{"compound": "TiB", "space_group": "Pnma", "system": "(110) top surface, current in that plane and perpendicular to [001], single crystal with fully diffuse surfaces", "method": "r²SCAN + a Boltzmann size-effect model", "remark": "not checked against measurements; its bulk resistivity comes from a calculation that missed its lab check", "film resistivity ρ at t = 5 nm, T = 295 K [micro-ohm cm]": 41.8, "film resistivity ρ at t = 10 nm, T = 295 K [micro-ohm cm]": 32.1, "film resistivity ρ at t = 20 nm, T = 295 K [micro-ohm cm]": 27.0}
{"compound": "PdIn", "space_group": "Pm3̄m", "system": "(001)-oriented single crystal, current in the (001) plane at 90° to [100], completely diffuse boundary scattering at the surfaces", "method": "r²SCAN + a Boltzmann size-effect model", "remark": "not checked against measurements; its bulk resistivity comes from a calculation that missed its lab check", "film resistivity ρ at t = 5 nm, T = 295 K [micro-ohm cm]": 21.1, "film resistivity ρ at t = 10 nm, T = 295 K [micro-ohm cm]": 15.8, "film resistivity ρ at t = 20 nm, T = 295 K [micro-ohm cm]": 12.9}
{"compound": "B19 MoPt", "system": "(100) single crystal, transport along [010], fully diffuse surface scattering (p = 0)", "method": "r²SCAN + a Boltzmann size-effect model", "remark": "not checked against measurements; its bulk resistivity comes from a calculation that missed its lab check", "film resistivity ρ at t = 5 nm, T = 295 K [micro-ohm cm]": 17.6, "film resistivity ρ at t = 10 nm, T = 295 K [micro-ohm cm]": 15.7, "film resistivity ρ at t = 20 nm, T = 295 K [micro-ohm cm]": 14.6}
{"compound": "YCu₂Si₂", "space_group": "I4/mmm", "system": "orientation-averaged, single crystal, diffuse surface scattering (p = 0)", "method": "r²SCAN + a Boltzmann size-effect model", "remark": "not checked against measurements; its bulk resistivity comes from a calculation that missed its lab check", "film resistivity ρ at t = 5 nm, T = 295 K [micro-ohm cm]": 24.4, "film resistivity ρ at t = 10 nm, T = 295 K [micro-ohm cm]": 17.5, "film resistivity ρ at t = 20 nm, T = 295 K [micro-ohm cm]": 13.7, "film resistivity ρ at t = 50 nm, T = 295 K [micro-ohm cm]": 11.3}
{"compound": "filled Re3B-type V₃PN", "system": "(010) single crystal, transport along [100], fully diffuse surface scattering (p = 0)", "method": "r²SCAN + a Boltzmann size-effect model", "remark": "not checked against measurements; its bulk resistivity comes from a calculation that missed its lab check; the mean free path is too short for Boltzmann transport to be reliable", "film resistivity ρ at t = 5 nm, T = 295 K [micro-ohm cm]": 67.9, "film resistivity ρ at t = 10 nm, T = 295 K [micro-ohm cm]": 62.5, "film resistivity ρ at t = 20 nm, T = 295 K [micro-ohm cm]": 59.9}
{"compound": "9R Li", "system": "(101̄0) single crystal, transport along [1̄21̄0], fully diffuse surface scattering (p = 0)", "method": "r²SCAN + a Boltzmann size-effect model", "film resistivity ρ at t = 5 nm, T = 295 K [micro-ohm cm]": 16.4, "film resistivity ρ at t = 10 nm, T = 295 K [micro-ohm cm]": 13.1, "film resistivity ρ at t = 20 nm, T = 295 K [micro-ohm cm]": 11.3}
{"compound": "B19 MoRh", "space_group": "Pmma", "system": "(001) single crystal, transport along [010], fully diffuse surface scattering (p = 0)", "method": "PBEsol + a Boltzmann size-effect model", "remark": "not checked against measurements; its bulk resistivity comes from a calculation that missed its lab check; the lattice has imaginary phonons at 295 K in one or more functionals", "film resistivity ρ at t = 5 nm, T = 295 K [micro-ohm cm]": 13.1, "film resistivity ρ at t = 10 nm, T = 295 K [micro-ohm cm]": 11.5, "film resistivity ρ at t = 20 nm, T = 295 K [micro-ohm cm]": 10.6}
{"compound": "Al₃Ni", "space_group": "Pnma", "system": "(110)-oriented single crystal, current in the (110) plane at 90° to [001], completely diffuse boundary scattering at the surfaces", "method": "r²SCAN + a Boltzmann size-effect model", "remark": "not checked against measurements; its bulk resistivity comes from a calculation that missed its lab check", "film resistivity ρ at t = 5 nm, T = 295 K [micro-ohm cm]": 31.0, "film resistivity ρ at t = 10 nm, T = 295 K [micro-ohm cm]": 22.5, "film resistivity ρ at t = 20 nm, T = 295 K [micro-ohm cm]": 17.7}
{"compound": "Al₃Ir", "space_group": "P6₃/mmc", "system": "(101̄1) single crystal, transport along [1̄21̄0], fully diffuse surface scattering (p = 0)", "method": "r²SCAN + a Boltzmann size-effect model", "remark": "not checked against measurements; its bulk resistivity comes from a calculation that missed its lab check; the lattice has imaginary phonons at 295 K in one or more functionals", "film resistivity ρ at t = 5 nm, T = 295 K [micro-ohm cm]": 65.7, "film resistivity ρ at t = 10 nm, T = 295 K [micro-ohm cm]": 47.1, "film resistivity ρ at t = 20 nm, T = 295 K [micro-ohm cm]": 36.1}
{"compound": "Ti2PbC", "space_group": "P63/mmc", "system": "averaged over orientations, single crystal with fully diffuse surfaces", "method": "RPBE + a Boltzmann size-effect model", "remark": "not checked against measurements; its bulk resistivity comes from a calculation that missed its lab check", "film resistivity ρ at t = 5 nm, T = 295 K [micro-ohm cm]": 55.1, "film resistivity ρ at t = 10 nm, T = 295 K [micro-ohm cm]": 44.0, "film resistivity ρ at t = 20 nm, T = 295 K [micro-ohm cm]": 38.3, "film resistivity ρ at t = 50 nm, T = 295 K [micro-ohm cm]": 35.1}
{"compound": "Sc₃MgRu₂", "space_group": "P4/mmm", "system": "orientation-averaged, single crystal, diffuse surface scattering (p = 0)", "method": "PBEsol + a Boltzmann size-effect model", "remark": "not checked against measurements; its bulk resistivity comes from a calculation that missed its lab check", "film resistivity ρ at t = 5 nm, T = 295 K [micro-ohm cm]": 25.1, "film resistivity ρ at t = 10 nm, T = 295 K [micro-ohm cm]": 18.8, "film resistivity ρ at t = 20 nm, T = 295 K [micro-ohm cm]": 15.4, "film resistivity ρ at t = 50 nm, T = 295 K [micro-ohm cm]": 13.5}
{"compound": "ZrCo₂Si₂", "space_group": "I4/mmm", "system": "orientation-averaged, single crystal, diffuse surface scattering (p = 0)", "method": "PBEsol + a Boltzmann size-effect model", "remark": "not checked against measurements; its bulk resistivity comes from a calculation that missed its lab check", "film resistivity ρ at t = 5 nm, T = 295 K [micro-ohm cm]": 27.2, "film resistivity ρ at t = 10 nm, T = 295 K [micro-ohm cm]": 20.7, "film resistivity ρ at t = 20 nm, T = 295 K [micro-ohm cm]": 17.1, "film resistivity ρ at t = 50 nm, T = 295 K [micro-ohm cm]": 15.0}
{"compound": "Pd₅ZnP", "space_group": "P4/mmm", "system": "(101) single crystal, transport along [010], fully diffuse surface scattering (p = 0)", "method": "r²SCAN + a Boltzmann size-effect model", "remark": "not checked against measurements; its bulk resistivity comes from a calculation that missed its lab check", "film resistivity ρ at t = 5 nm, T = 295 K [micro-ohm cm]": 26.9, "film resistivity ρ at t = 10 nm, T = 295 K [micro-ohm cm]": 20.1, "film resistivity ρ at t = 20 nm, T = 295 K [micro-ohm cm]": 16.4}
{"compound": "CaPd5", "space_group": "P6/mmm", "system": "(10-11) top surface, current along [-12-10], single crystal with fully diffuse surfaces", "method": "r²SCAN + a Boltzmann size-effect model", "remark": "not checked against measurements; its bulk resistivity comes from a calculation that missed its lab check", "film resistivity ρ at t = 5 nm, T = 295 K [micro-ohm cm]": 34.8, "film resistivity ρ at t = 10 nm, T = 295 K [micro-ohm cm]": 28.1, "film resistivity ρ at t = 20 nm, T = 295 K [micro-ohm cm]": 24.8}
{"compound": "TiPt₈", "space_group": "I4/mmm", "system": "(101) single crystal, transport along [111̄], fully diffuse surface scattering (p = 0)", "method": "r²SCAN + a Boltzmann size-effect model", "remark": "not checked against measurements; its bulk resistivity comes from a calculation that missed its lab check", "film resistivity ρ at t = 5 nm, T = 295 K [micro-ohm cm]": 21.7, "film resistivity ρ at t = 10 nm, T = 295 K [micro-ohm cm]": 17.2, "film resistivity ρ at t = 20 nm, T = 295 K [micro-ohm cm]": 14.8}
{"compound": "rock-salt ZrN", "system": "(111)-oriented single crystal, current in the (111) plane at 90° to [101̄], completely diffuse boundary scattering at the surfaces", "method": "r²SCAN + a Boltzmann size-effect model", "remark": "not checked against measurements; its bulk resistivity comes from a calculation that missed its lab check; the phonons aren't converged", "film resistivity ρ at t = 5 nm, T = 295 K [micro-ohm cm]": 21.3, "film resistivity ρ at t = 10 nm, T = 295 K [micro-ohm cm]": 17.5, "film resistivity ρ at t = 20 nm, T = 295 K [micro-ohm cm]": 15.7}
{"compound": "B19 AuCd", "space_group": "Pmma", "system": "(100)-oriented single crystal, current in the (100) plane at 90° to [010], completely diffuse boundary scattering at the surfaces", "method": "r²SCAN + a Boltzmann size-effect model", "remark": "not checked against measurements; its bulk resistivity comes from a calculation that missed its lab check", "film resistivity ρ at t = 5 nm, T = 295 K [micro-ohm cm]": 17.1, "film resistivity ρ at t = 10 nm, T = 295 K [micro-ohm cm]": 12.9, "film resistivity ρ at t = 20 nm, T = 295 K [micro-ohm cm]": 10.5}
{"compound": "SrNi₂Ge", "space_group": "P6₃/mmc", "system": "(0001)-oriented single crystal, current in the (0001) plane at 90° to [112̄0], completely diffuse boundary scattering at the surfaces", "method": "r²SCAN + a Boltzmann size-effect model", "remark": "not checked against measurements; its bulk resistivity comes from a calculation that missed its lab check", "film resistivity ρ at t = 5 nm, T = 295 K [micro-ohm cm]": 10.1, "film resistivity ρ at t = 10 nm, T = 295 K [micro-ohm cm]": 9.01, "film resistivity ρ at t = 20 nm, T = 295 K [micro-ohm cm]": 8.39}
{"compound": "Ni₅Al₃", "space_group": "Cmmm", "system": "(111) top surface, in-plane current perpendicular to [11̄0], single crystal, fully diffuse surfaces, setting with a < b", "method": "r²SCAN + a Boltzmann size-effect model", "remark": "not checked against measurements; its bulk resistivity comes from a calculation that missed its lab check", "film resistivity ρ at t = 5 nm, T = 295 K [micro-ohm cm]": 25.8, "film resistivity ρ at t = 10 nm, T = 295 K [micro-ohm cm]": 19.7, "film resistivity ρ at t = 20 nm, T = 295 K [micro-ohm cm]": 16.3}
{"compound": "Pt5AgSi", "space_group": "P4/mmm", "system": "averaged over orientations, single crystal with fully diffuse surfaces", "method": "r²SCAN + spin-orbit coupling + a Boltzmann size-effect model", "remark": "not checked against measurements; its bulk resistivity comes from a calculation that missed its lab check", "film resistivity ρ at t = 5 nm, T = 295 K [micro-ohm cm]": 30.8, "film resistivity ρ at t = 10 nm, T = 295 K [micro-ohm cm]": 24.7, "film resistivity ρ at t = 20 nm, T = 295 K [micro-ohm cm]": 21.4, "film resistivity ρ at t = 50 nm, T = 295 K [micro-ohm cm]": 19.5}
{"compound": "L21 Cu₂HfAl", "system": "orientation-averaged, single crystal, diffuse surface scattering (p = 0)", "method": "r²SCAN + a Boltzmann size-effect model", "remark": "not checked against measurements; its bulk resistivity comes from a calculation that missed its lab check", "film resistivity ρ at t = 5 nm, T = 295 K [micro-ohm cm]": 24.5, "film resistivity ρ at t = 10 nm, T = 295 K [micro-ohm cm]": 18.6, "film resistivity ρ at t = 20 nm, T = 295 K [micro-ohm cm]": 15.6, "film resistivity ρ at t = 50 nm, T = 295 K [micro-ohm cm]": 13.9}
{"compound": "ordered PtCd₀.₅Zn₀.₅", "space_group": "P4/mmm", "system": "(100)-oriented single crystal, current in the (100) plane at 90° to [010], completely diffuse boundary scattering at the surfaces", "method": "r²SCAN + a Boltzmann size-effect model", "remark": "not checked against measurements; its bulk resistivity comes from a calculation that missed its lab check", "film resistivity ρ at t = 5 nm, T = 295 K [micro-ohm cm]": 13.5, "film resistivity ρ at t = 10 nm, T = 295 K [micro-ohm cm]": 8.35, "film resistivity ρ at t = 20 nm, T = 295 K [micro-ohm cm]": 5.54}
{"compound": "TaPd₂", "space_group": "Immm", "system": "orientation-averaged, single crystal, diffuse surface scattering (p = 0)", "method": "r²SCAN + spin-orbit coupling + a Boltzmann size-effect model", "remark": "not checked against measurements; its bulk resistivity comes from a calculation that missed its lab check", "film resistivity ρ at t = 5 nm, T = 295 K [micro-ohm cm]": 33.2, "film resistivity ρ at t = 10 nm, T = 295 K [micro-ohm cm]": 26.3, "film resistivity ρ at t = 20 nm, T = 295 K [micro-ohm cm]": 22.6, "film resistivity ρ at t = 50 nm, T = 295 K [micro-ohm cm]": 20.3}
{"compound": "Rh", "space_group": "Fm-3m", "system": "averaged over orientations, single crystal with fully diffuse surfaces", "method": "RPBE + a Boltzmann size-effect model", "film resistivity ρ at t = 5 nm, T = 295 K [micro-ohm cm]": 8.16, "film resistivity ρ at t = 10 nm, T = 295 K [micro-ohm cm]": 6.54, "film resistivity ρ at t = 20 nm, T = 295 K [micro-ohm cm]": 5.71, "film resistivity ρ at t = 50 nm, T = 295 K [micro-ohm cm]": 5.24}
{"compound": "L21 LuCu₂In", "system": "(001)-oriented single crystal, current in the (001) plane at 90° to [110], completely diffuse boundary scattering at the surfaces", "method": "r²SCAN + a Boltzmann size-effect model", "remark": "not checked against measurements; its bulk resistivity comes from a calculation that missed its lab check", "film resistivity ρ at t = 5 nm, T = 295 K [micro-ohm cm]": 24.5, "film resistivity ρ at t = 10 nm, T = 295 K [micro-ohm cm]": 19.4, "film resistivity ρ at t = 20 nm, T = 295 K [micro-ohm cm]": 16.6}
{"compound": "LaCu2", "space_group": "P6/mmm", "system": "(11-20) top surface, current in that plane and perpendicular to [0001], single crystal with fully diffuse surfaces", "method": "r²SCAN + a Boltzmann size-effect model", "remark": "not checked against measurements; its bulk resistivity comes from a calculation that missed its lab check", "film resistivity ρ at t = 5 nm, T = 295 K [micro-ohm cm]": 28.3, "film resistivity ρ at t = 10 nm, T = 295 K [micro-ohm cm]": 22.1, "film resistivity ρ at t = 20 nm, T = 295 K [micro-ohm cm]": 19.1}
{"compound": "CaCu₅", "space_group": "P6/mmm", "system": "orientation-averaged, single crystal, diffuse surface scattering (p = 0)", "method": "r²SCAN + a Boltzmann size-effect model", "remark": "not checked against measurements; its bulk resistivity comes from a calculation that missed its lab check", "film resistivity ρ at t = 5 nm, T = 295 K [micro-ohm cm]": 16.2, "film resistivity ρ at t = 10 nm, T = 295 K [micro-ohm cm]": 11.4, "film resistivity ρ at t = 20 nm, T = 295 K [micro-ohm cm]": 8.73, "film resistivity ρ at t = 50 nm, T = 295 K [micro-ohm cm]": 7.05}
{"compound": "L12 TiRh₃", "system": "(110) single crystal, transport along [001], fully diffuse surface scattering (p = 0)", "method": "r²SCAN + a Boltzmann size-effect model", "remark": "not checked against measurements; its bulk resistivity comes from a calculation that missed its lab check", "film resistivity ρ at t = 5 nm, T = 295 K [micro-ohm cm]": 18.5, "film resistivity ρ at t = 10 nm, T = 295 K [micro-ohm cm]": 15.3, "film resistivity ρ at t = 20 nm, T = 295 K [micro-ohm cm]": 13.6}
{"compound": "Al5W", "space_group": "P6322", "system": "(10-10) top surface, current along [-12-10], single crystal with fully diffuse surfaces", "method": "r²SCAN + a Boltzmann size-effect model", "remark": "not checked against measurements; its bulk resistivity comes from a calculation that missed its lab check", "film resistivity ρ at t = 5 nm, T = 295 K [micro-ohm cm]": 25.7, "film resistivity ρ at t = 10 nm, T = 295 K [micro-ohm cm]": 18.7, "film resistivity ρ at t = 20 nm, T = 295 K [micro-ohm cm]": 14.6}
{"compound": "AlB2-type ScB₂", "system": "(0001) single crystal, transport along [112̄0], fully diffuse surface scattering (p = 0)", "method": "r²SCAN + a Boltzmann size-effect model", "remark": "not checked against measurements; its bulk resistivity comes from a calculation that missed its lab check", "film resistivity ρ at t = 5 nm, T = 295 K [micro-ohm cm]": 16.1, "film resistivity ρ at t = 10 nm, T = 295 K [micro-ohm cm]": 12.3, "film resistivity ρ at t = 20 nm, T = 295 K [micro-ohm cm]": 10.3}
{"compound": "C15 Al₂Y", "system": "(110) single crystal, transport along [11̄0], fully diffuse surface scattering (p = 0)", "method": "r²SCAN + a Boltzmann size-effect model", "remark": "not checked against measurements; its bulk resistivity comes from a calculation that missed its lab check", "film resistivity ρ at t = 5 nm, T = 295 K [micro-ohm cm]": 44.9, "film resistivity ρ at t = 10 nm, T = 295 K [micro-ohm cm]": 36.6, "film resistivity ρ at t = 20 nm, T = 295 K [micro-ohm cm]": 32.2}
{"compound": "FeB-type HfSi", "space_group": "Pnma", "system": "averaged over orientations, single crystal with fully diffuse surfaces", "method": "r²SCAN + spin-orbit coupling + a Boltzmann size-effect model", "remark": "not checked against measurements; its bulk resistivity comes from a calculation that missed its lab check", "film resistivity ρ at t = 5 nm, T = 295 K [micro-ohm cm]": 61.6, "film resistivity ρ at t = 10 nm, T = 295 K [micro-ohm cm]": 44.2, "film resistivity ρ at t = 20 nm, T = 295 K [micro-ohm cm]": 34.5, "film resistivity ρ at t = 50 nm, T = 295 K [micro-ohm cm]": 28.3}